Calculated properties

crystal & system & theory & remark & result \\
\hline
Si(111) with one H on each top Si atom & etch step (*Si)3SiBr + Br(g) → (*Si)2SiBr2 + *Si• (Br• breaking the Si-Si back bond), 1.15 nm² cell & RPBE//r²SCAN+rVV10 & r2SCAN+rVV10 missed its lab check on barriers; a barrierless path may exist; its electronic state is in doubt; semilocal DFT tends to lower or remove radicals' barriers; the etchant has already bound at the start; the saddle covers only part of the step; the saddle may be that of another motion & reverse barrier 0.00 eV \\
V_O near the interfaces of a HfO2/SiO2 bilayer on Si(001) & 2.6 Å into the amorphous SiO2 from interface 1, the upper (001) face of Si against SiO2, total charge 0, reaction: among the atoms of Si-Si + HF, a step that breaks F-H and forms Hf-O, O-Hf, Si-H and Si-F & r²SCAN+rVV10 & one path at one site in one model; a more direct path may be much lower; not checked against measurements & reverse barrier 4.40 eV \\
α-cristobalite SiO2(101) with 4.9 single silanols per nm² & etch step (*O)3Hf(OH) + HF(g) → (*O)3HfF + H2O(g) (HF replacing OH; Hf in place of the reacting Si atom), 1.63 nm² cell & RPBE//r²SCAN+rVV10 & r2SCAN+rVV10 missed its lab check on barriers; a barrierless path may exist; a higher saddle may lie on the way; the saddle covers only a later part of the step; the saddle covers only part of the step & reverse barrier (from the adsorbed products) 0.14 eV \\
near-interface Si dangling bond with three C back-bonds at SiO2/4H-SiC(1-100) & 0.3 Å into the 4H-SiC from interface 2, total charge 0, reaction: Si• + H2 → Si-H + H & LC-ωPBE & one path at one site in one model; the end is hardly a minimum; the same calculation in HSE06 missed its lab check & reverse barrier 0.05 eV; reaction energy (final less initial state) 0.64 eV \\